Calculated properties

Crystal, Symmetry, Case, Method, Substitution energy E_sub [eV]
In6AsSb5, P-1, "Si substituting for Sb (site 3 of 3), 1 in 10", HSE06, 1.16